1. N2* dissociation to 2 N* on NH/Rh(211) at a coverage of 9.4 NH/nm², supercell area of 1.07 nm²: RPBE//rev-vdW-DF2 (remark: the barrier may be too high, as the path starts above the reactants' lowest state; the layer rearranges into a higher form than its reference, and a lower one may exist) energy of the transition state relative to the gas-phase reactant 3.47 eV, energy of the transition state less that on the clean surface, both relative to the gas 2.24 eV
2. cleavage of TaCl5* into TaCl4* + Cl* on an Al3Ta(110) slab terminated by Al and pre-covered by 3.6 CH3CH(CH2)CH3 per nm², supercell area of 1.4 nm²: RPBE//rev-vdW-DF2 (remark: the layer rearranges into a higher form than its reference, and a lower one may exist) energy of the transition state relative to the gas-phase reactant 3.00 eV, energy of the transition state less that on the clean surface, both relative to the gas 3.62 eV
3. the reaction AlH2(hfac)* → AlH2* + hfac* on Cu(111), hfac: hexafluoroacetylacetonate: RPBE//rev-vdW-DF2 (remark: DFT didn't follow the whole path; the top lies below the separated reactants or products) energy of the transition state relative to the gas-phase reactant 1.72 eV
4. reaction Mo(PhEt)2* → Mo(PhEt)* + PhEt* on Mo(321) precovered with 5.4 CO per nm², 1.67 nm² cell, PhEt: ethylbenzene: RPBE//rev-vdW-DF2 energy of the transition state relative to the gas-phase reactant -0.63 eV, energy of the transition state less that on the clean surface, both relative to the gas 1.99 eV